DFT results

r2SCAN+rVV10 run on amorphous In5Se95 (remark: a learned potential made the glass; this method failed its lab check; its conductivities tend to be low) finished: Allen-Feldman thermal conductivity at 300 K = 0.132 W/(m K), thermal diffusivity at 300 K = 0.102 mm²/s